First-principles data

Task: estimate the r2SCAN meta-GGA result for a pair made of F in an interstitial position and H in an interstitial position in monoclinic HfO2 (charge +1, C1 symmetry, local vibrational mode: the highest of 3, mainly a stretch of O-H).
Answer: deuterium isotopic shift Δν in the harmonic approximation (D substituted for the defect H) -971.3 cm^-1, ratio of harmonic wavenumbers before and after replacing the H atom in the defect with deuterium 1.375 and harmonic isotopic shift on replacing ¹⁶O with ¹⁸O at a site 0.97 Å from the defect's H -11.1 cm^-1

Task: estimate the PBE0-D3(BJ) result for the gas-phase reaction TaF4(NHtBu) → TaF4(NH2) + Me2C=CH2.
Answer: imaginary frequency of the transition state (absolute value) 541 cm^-1, breaking C-H bond length in the transition state 1.156 Å, breaking N-C bond length in the transition state 2.738 Å and d(N-H) of the forming bond in the transition state 1.885 Å

Q: What does r2SCAN on r2SCAN+rVV10 geometries give for an O atom (in C12H15HfO; bonded to H and Hf; accepting 2 H bonds from O) of the adsorbed product of the step O-Hf(MeCp)2(OMe)* + H2O + H2O → O-Hf(MeCp)2(OH)* + MeOH + H2O (earlier: Hf(MeCp)2Me(OMe) binds at O-H and loses Me as CH4) on (101) surface of α-cristobalite SiO2 with a single-silanol density of 4.9 nm⁻² (areal coverage of 0.61 per square nanometer) (remark: the product may have lower forms)?
A: The ground-state q_Bader(O) is -1.28 e, the atoms-in-molecules (AIM) charge on O with the core vacancy present and its charge counted is -0.98 e and the number of electrons gained by the adsorbate on core-hole formation from Bader analysis, which overestimates the charge transfer is 0.13.

Task: estimate the scalar-relativistic r2SCAN result for the isolated neutral O–Na diatomic system (most stable electronic state found within the spin-unrestricted approach).
Answer: number of excess majority-spin electrons at a distance of 0.07 Å 1, number of excess majority-spin electrons at a distance of 0.1 Å 1, number of excess majority-spin electrons at a distance of 0.125 Å 1, number of excess majority-spin electrons at a distance of 0.15 Å 1, number of excess majority-spin electrons at a distance of 0.2 Å 1 and number of excess majority-spin electrons at a distance of 0.25 Å 1

Task: estimate the CCSD(T)//ωB97X-D3(BJ) result for the electron-induced dipolar dissociation of gaseous WOF into O⁻ and WF⁺ (remark: not checked against measurements).
Answer: thermochemical threshold E_th(0 K) 14.40 eV

Q: What does PBEsol on HSE06 geometries give for a N vacancy in BN (F-43m, cubic) (charge +2, spin 1/2, about Td symmetry, nucleus: N with 4 B at 1.54 to 1.57 Å, 3.78 Å from the atom with the most spin, mean of 12 alike)?
A: The isotropic ¹⁴N hfcc is 1.13 MHz, the axial part b of the ¹⁴N hyperfine interaction (A∥ = a_iso + 2b) is 0.17 MHz, the e²Qq/h (¹⁴N) is 0.13 MHz and the net spin within the atom's Voronoi cell is 0.003 electrons.

Q: What does r2SCAN on HSE06 geometries give for a pair made of Al incorporated on the Zn sublattice and a Zn vacancy in InGaZnO4 (P2/m, monoclinic) (Ga and Zn ordered in rows, charge 0, spin 1/2, about C1 symmetry, nucleus: In with 6 O at 2.10 to 2.28 Å, 4.62 Å from the atom with the most spin) (remark: this charge is never the stable one; the isotropic part lacks core polarization)?
A: The isotropic hyperfine coupling constant a_iso for ¹¹⁵In is -33.3 MHz and the anisotropic ¹¹⁵In hyperfine interaction constant b (A∥ = a + 2b) is 0.77 MHz.

Q: What does rev-vdW-DF2 give for the band of the O-H stretch of OH bonded to two Al (the higher in wavenumber of 2 such; 7 modes per cell) on (0001)-oriented α-Al2O3 with a hydroxylated surface (15.3 bridging OH sites/nm²) (1.4 nm² supercell) (remark: such values missed their lab check in r2SCAN+rVV10)?
A: The intensity-weighted ⟨ν̃_harm⟩ is 3733 cm^-1.

Task: estimate the transition-state theory with Eckart tunneling on PBE0-D3(BJ)//ωB97X-D3(BJ) result for the ligand redistribution SiH3N(CH3)2(g) + AlCl3(g) → SiH2ClN(CH3)2(g) + AlHCl2(g) (remark: not checked against measurements; the pair may be trapped as a complex).
Answer: common logarithm of the high-pressure limiting rate coefficient in cm³ molecule⁻¹ s⁻¹ at 100 °C -16.8, common logarithm of the high-pressure limiting rate coefficient in cm³ molecule⁻¹ s⁻¹ at 200 °C -16.5, common logarithm of the high-pressure limiting rate coefficient in cm³ molecule⁻¹ s⁻¹ at 300 °C -16.3 and common logarithm of the high-pressure limiting rate coefficient in cm³ molecule⁻¹ s⁻¹ at 400 °C -16.1

Task: estimate the harmonic transition-state theory on rev-vdW-DF2 result for the splitting of adsorbed IrF into iridium and fluorine adatoms on the (111) face of iridium already covered with 3.9 carbon atoms per square nanometer (1.03 nm² surface supercell) (remark: this method missed its lab check on clean surfaces' barriers; the saddle has no imaginary mode on a rigid slab; the layer rearranges into a higher form than its reference, and a lower one may exist; the search may have missed a lower arrangement of the layer).
Answer: log10(k_1/s⁻¹), forward step, T = 200 °C -6.1, log10(k_1/s⁻¹), forward step, T = 300 °C -3.0, log10(k_1/s⁻¹), forward step, T = 400 °C -0.7 and lg(k_rev/s⁻¹) at 300 °C, site-normalised, unit coverages 9.3

Task: estimate the LAK on r2SCAN geometries result for an O atom (bonded to 1 In, 1 Ga and 1 Zn at 1.86 to 2.13 Å) in amorphous multicomponent oxide with In, Ga and Zn cations in a mole ratio of 5:1:3 (sample 4, generated by quenching, no defect introduced) (remark: such values missed their lab check; a learned potential made the glass).
Answer: ¹⁷O C_Q 4.37 MHz

Task: estimate the LAK on r2SCAN geometries result for an O atom (bonded to 4 In; 2.91 Å from the defect) at an O vacancy holding one H (charge +1; as H on metal; the missing O was bonded to 2 In and 2 Ga; nearest metals Ga at 2.0 Å, In at 2.1 Å, Ga at 2.3 Å, In at 2.7 Å and Ga at 3.3 Å) in amorphous indium-gallium oxide (3:1 In:Ga) (remark: such values missed their lab check; a learned potential made the glass; the sign means little, as η is near 1).
Answer: ¹⁷O C_Q 1.05 MHz

Q: What does r2SCAN meta-GGA give for Ag substituting for Si at the Σ11 (113)[1-10] symmetric tilt grain boundary in fluorite CoSi2 (substituting on the most compressed Si site, one solute atom per 0.94 nm²) (remark: not checked against measurements)?
A: The solute segregation energy, referenced to a substitutional site in bulk CoSi2 (negative values favour segregation) is -0.82 eV.

Task: estimate the r2SCAN meta-GGA result for ordered Ga-for-Al substitution (1 per 2 Al sites) in AlN (P6_3mc, hexagonal) (B4 (wurtzite) lattice, electrically neutral P3m1 cell of AlGaN2, layered ordering with all-Ga (0001) planes, [-12-10] shear deformation on (10-10), all other stresses held at zero).
Answer: E_strain at shear strain γ = 1.4% 0.8 meV atom⁻¹, E_strain at shear strain γ = 3.5% 5.2 meV atom⁻¹, E_strain at shear strain γ = 7% 20.5 meV atom⁻¹, E_strain at shear strain γ = 10.5% 45.2 meV atom⁻¹, E_strain at shear strain γ = 14% 78.4 meV atom⁻¹ and E_strain at shear strain γ = 17.5% 118.6 meV atom⁻¹

Task: estimate the harmonic transition-state theory on RPBE//rev-vdW-DF2 result for RuH(PF3)2* → Ru(PF3)2* + H* on Ru(0001) (remark: a bond is so stretched that an adsorbate may be little more than its pieces; a ligand is bound by another atom than usual).
Answer: log10(k_1/s⁻¹), forward step, T = 200 °C 11.5, log10(k_1/s⁻¹), forward step, T = 300 °C 11.8 and log10(k_1/s⁻¹), forward step, T = 400 °C 12.0

Q: What does r2SCAN+rVV10 give for polar orthorhombic (Pca21) Hf0.5Zr0.5O2 with Ge on 6.25% of the cation sites (clamped to the polar phase's (001) plane at -3% biaxial strain, in its own lowest orientation, one quasi-random Hf15Zr15Ge2O64 cell) (remark: not checked against measurements)?
A: The shortest edge length of the pseudo-cubic unit cell is 4.867 Å, the intermediate edge length of the pseudocubic cell is 5.119 Å and the longest pseudocubic axis is 5.324 Å.